Computed values

individual In atom on an uncovered GaN(10-10) substrate by transition-state theory on r2SCAN+rVV10 (remark: this method missed its lab check on barriers; the search for paths was incomplete; a saddle lies slightly off the traced path; the prefactor is assumed, and may be tenfold off) → hop frequency per pathway in the second easiest direction at 25 °C 0.00056 s⁻¹, hop frequency per pathway in the second easiest direction at 100 °C 1.2 s⁻¹, hop frequency per pathway in the second easiest direction at 250 °C 7900 s⁻¹, hop frequency per pathway in the second easiest direction at 400 °C 1.1e+06 s⁻¹